First-principles data

ordered In0.25Ga0.75S (P3m1, no. 156) | PBE+D3(BJ) | a: 3.653 Å | lattice parameter c: 15.71 Å